Calculated properties

| Formula | Space group | System | Theory | Result |
|---|---|---|---|---|
| monoclinic ZrTa$_{7}$C$_{8}$ | P2/m, no. 10 | 2.5 GPa | DFT (r2SCAN) | density of states within about 0.4 eV of the Fermi level 0.298 states/eV per atom |
| CdMgSSe | P3m1 | +1% uniaxial strain along [1-100] | DFT (PBE) | volume 26.4 Å³/atom |